DFT results

SevenNet-0 (machine-learned potential) gives InGaAl₂O₆ (space group No. 155) (R32 order with 0% unlike pairs) an atomic volume of 10.1 Å³/atom.

LDA predicts that HgY (space group No. 221) has a C44 of 40.70 GPa, a Poisson's ratio (Voigt–Reuss–Hill average) of 0.345, a vL (polycrystal) of 3.422 km/s, a polycrystalline shear wave velocity of 1.665 km/s and a Debye characteristic temperature from elastic data of 193.5 K.